Calculated properties

Formula & Space group & System & Functional & Remark & Result \\
\hline
vapor-phase ligand metathesis of SiH(CH$_2$CH$_3$)$_2$(CH$_3$) with Zn(C$_2$H$_5$)$_2$ giving SiH(CH$_2$CH$_3$)$_3$ and Zn(C$_2$H$_5$)(CH$_3$) & - & - & transition-state theory with Eckart tunneling on PBE0-D3(BJ)//ωB97X-D3(BJ) & not checked against measurements & log10(k$_∞$/cm³ molecule⁻¹ s⁻¹) at 100 °C -41.6; log10(k$_∞$/cm³ molecule⁻¹ s⁻¹) at 200 °C -36.4; log10(k$_∞$/cm³ molecule⁻¹ s⁻¹) at 300 °C -33.0; log10(k$_∞$/cm³ molecule⁻¹ s⁻¹) at 400 °C -30.5 \\
4H-SiC(11$\bar{2}$0) slab with H atoms on the remaining surface sites & - & band of the bend of SiH bonded to three C (mixed with the Si-C stretch of C bonded to four Si; the highest in wavenumber of 3 such; one mode per cell) at the reacting site after the step SiH4(g) → SiH3* + H* (at two bonded surface atoms (bare Si and bare C)), 1.1 nm² per periodic cell & r2SCAN+rVV10 & not checked against measurements; the product may have lower forms & IR intensity per cell with the field normal to the surface 70 km/mol \\
a-In-Zn-O (cation ratio In:Zn = 5:1) & - & O atom (bonded to 3 In; 3.85 Å from the defect) at interstitial H (charge +1; as a hydroxyl; nearest metals Zn at 2.5 Å, In at 2.6 Å, In at 2.7 Å, In at 2.9 Å and In at 3.1 Å) & r²SCAN & such values missed their lab check; a learned potential made the glass & electric quadrupole coupling constant C_Q of the O-17 nucleus 2.27 MHz; asymmetry parameter η of the electric field gradient tensor 0.68 \\
Ru(C6H6)(tmm) adsorbed on Ru(0001) precovered with 7.5 CO per nm² & - & 1.59 nm² cell, tmm: trimethylenemethane & rev-vdW-DF2 & - & total net Bader charge summed over the adsorbate atoms 0.24 e; adsorbate-induced work function change -0.91 eV; maximum harmonic vibrational wavenumber of the adsorbate 3127 cm-1 \\
a-Ga-Zn-O (cation ratio Ga:Zn = 1:1) & - & Ga atom (bonded to 4 O at 1.80 to 1.90 Å), pristine structure from quench run 8 & HSE06 on r2SCAN geometries & such values missed their lab check; a learned potential made the glass & gallium-71 quadrupolar coupling C_Q 21.9 MHz \\
tetragonal Ta & P4$_2$/mnm & Ag interstitial migration & r²SCAN & not checked against measurements; a lower path may be missing & solution energy at the highest saddle point, relative to bulk Ag 5.53 eV \\
trigonal Nb$_2$N (niobium nitride) & P$\bar{3}$1m & vacancy-assisted Mg migration, Nb sublattice, paired with V_Nb, rich limits at the elemental references or the onset of spontaneous vacancy formation, other compounds not considered & RPBE on r2SCAN geometries & the same calculation in r2SCAN missed its lab check; diffusion in real samples may be far faster & Q with thermal equilibrium vacancies (Nb-rich limit) 5.70 eV; Q with thermal equilibrium vacancies (N-rich limit) 4.48 eV \\
Si(110) with a monolayer of H (one on each outermost Si atom) & - & etch step H2O2(g) → H2O (near the surface, with no covalent bond to it) + O (on the site's own Si and its neighbour Si), with the surface's Si-Si (the named bond) parted (the first reaction of H2O2 near the Si-Si chain bond of (*Si)(*SiH)2SiF), A$_{cell}$ = 1.25 nm² & RPBE//r2SCAN+rVV10 & not checked against measurements & ΔE$_{ads}$ prior to reaction (< 0 when bound) 0.08 eV; E(product) − E(separated reactants) -4.19 eV \\
RuCl4* + Al* → AlCl* + RuCl3* on RuAl(110) (mixed Al/Ru termination) & - & - & r2SCAN+rVV10//rev-vdW-DF2 & this method puts whole depositions too far uphill; the slab's lower magnetic state isn't used & reaction energy with each species adsorbed separately -0.06 eV \\
bare InAs(110) & - & band of the rock of CH3 bonded to Si (the highest in wavenumber of 3 such; 3 modes per cell) at the reacting site after the step SiMe3(NMe2) → SiMe3* + NMe2*, 1.6 nm² per periodic cell & r2SCAN+rVV10 & the product may have lower forms & position of the band's lowest-lying mode in the harmonic approximation 840 cm-1; ν̃_harm of the band's highest-wavenumber component 878 cm-1 \\
beta-Si$_3$N$_4$ & - & complex formed by a vacancy on the N sublattice and B at the Si position, nitrogen site having 3 silicon neighbours, mean distance 1.73 Å, excess of spin-up over spin-down worth 1 μB at charge -1 and 0 μB at charge -2 & HSE06 & one charge is never the lowest (negative U); the pair isn't bound at some charges & (-1/-2) charge transition level above the VBM 4.51 eV; (-1/-2) charge transition level below the CBM 1.26 eV \\
thermal ALD of HfN on Hf/N-terminated HfN(100) from Hf(N(CH3)2)4, then N2H4 & - & doses: 10 Pa for 2 s then 100 Pa for 10 s, with 5 s purges & a mean-field microkinetic model on RPBE//rev-vdW-DF2 (worse than guessing on published processes) & this model missed its lab check; the model lacks some of a nitride's states, so a lack of growth may be false; growth from the precursor alone may be false; the model has no sink for the precursor's carbon, so any that stays limits growth; saturation is unsure, as dense layers rebuild the surface; no growth of HfN; that may be false, as this functional puts deposition too far uphill & net Hf deposition per ALD cycle at 100 °C 0.00 atoms/nm²; net N deposition per ALD cycle at 100 °C 0.00 atoms/nm²; net Hf deposition per ALD cycle at 200 °C 0.00 atoms/nm²; net N deposition per ALD cycle at 200 °C 0.00 atoms/nm²; net Hf deposition per ALD cycle at 300 °C 0.00 atoms/nm²; net N deposition per ALD cycle at 300 °C 0.00 atoms/nm² \\